Simulation summary

Si(001)-(2×1) with SB steps having rebonded edges and H passivation away from the reaction site, reaction SiHCl3(g) → SiHCl2* + Cl* (dissociative adsorption) at two neighbouring rebonded atoms at a step's foot (bare Si and bare Si), 4.73 nm² supercell
functional: r²SCAN+rVV10
d(Si–Si) at the TS (bond formed): 2.90 Å
TS distance between the Cl and Si atoms that become bonded: 3.35 Å
TS bond length of the Si–Cl bond that is cleaved: 2.07 Å
lower-bound estimate of the transition structure's imaginary frequency: 212 1/cm

otherwise H-covered Si0.5Ge0.5(001)-2×1, strained to the lattice of Si (−2.0%), reaction SiH2Cl2(g) → SiH2Cl* + Cl* (dissociative adsorption) at the two atoms of one dimer (bare Si and bare Si), 2.36 nm² cell
functional: r²SCAN+rVV10
remark: one random arrangement of the alloy
d(Si–Si) at the TS (bond formed): 2.98 Å
TS distance between the Cl and Si atoms that become bonded: 2.38 Å
TS bond length of the Si–Cl bond that is cleaved: 2.18 Å
lower-bound estimate of the transition structure's imaginary frequency: 62 1/cm